DFT results

Crystal; Case; Functional; Remark; Result
amorphous SiO2 with 4.1 OH per nm²; etch step (*O)3SiF + CF4(g) → (*O)2SiF2 + *OCF3 (CF4 breaking the Si-O back bond), at the Si that starts bonded to F at 1.56, O at 1.61, O at 1.62 and O at 1.63 Å, whose 1.63 Å bond breaks, 1.45 nm² cell; r2SCAN+rVV10; "one patch of a glass that a learned potential made; one site of one small amorphous model; the surface is metastable, as it has a lower form"; Δμ⊥ per cell (initial surface → adsorbed products, outward positive) -0.32 e Å
low-density a-InGaZnO4 model with ρ = 5.24 g·cm⁻³; Zn atom (bonded to 4 O at 1.92 to 2.01 Å), defect-free, quenched sample 1; HSE06 on r2SCAN geometries; "such values missed their lab check; a learned potential made the glass; the sign means little, as η is near 1"; ⁶⁷Zn NQCC (C_Q) 21.0 MHz